1. α-quartz SiO2(0001) with 9.7 geminal silanols per nm², etch step (*O)2SiF2 + NH3(g) → (*O)SiF2(NH2) + *OH (NH3 breaking the Si-O back bond), 1.44 nm² cell: r2SCAN+rVV10 (remark: so low a frequency is only rough) lower bound on the imaginary frequency of the transition state 82 cm-1
2. H-terminated Si(001)-(2×1), reaction Si2H6(g) + H* → SiH3* + SiH4(g) (exchange with a surface group; the molecule's Si atom gives one of its own H atoms to the leaving group, and takes the surface's) at a surface Si atom, lateral cell area of 2.36 nm²: r2SCAN+rVV10 lower bound on the imaginary frequency of the transition state 50 cm-1
3. hydrogen-passivated Ge(100)-2×1 surface with one hydrogen atom on each dimer atom, etch step (*Ge)2(*GeH)GeF + HF(g) → (*Ge)2GeF2 + *GeH2 (HF breaking the Ge-Ge dimer bond), 1.28 nm² slab model: r2SCAN+rVV10 (remark: so low a frequency is only rough) lower bound on the imaginary frequency of the transition state 146 cm-1